gaseous Zr(OMe)4(CO)⁻ (doublet, anion of: carbonyltetramethoxozirconium) was studied in ωB97X-D3(BJ), where its distance from the Zr centre to the nearest ligand O atom equals 1.995 angstrom, its center-to-ligand d_max(Zr–O) equals 2.020 angstrom, its centre-to-ligand Zr–C distance equals 2.284 angstrom, its smallest carbon–zirconium–oxygen angle equals 80 degrees, its maximum C-Zr-O angle equals 126 degrees and its smallest O–Zr–O bond angle equals 92 degrees.